When Bi3SbO7 in P-1 is calculated with r²SCAN, an upper bound, the stabilisation energy of the polar phase relative to the non-polar reference is 0.0 meV/atom and the barrier height ΔE for switching the polarization from +P to −P is 0.0 meV/atom.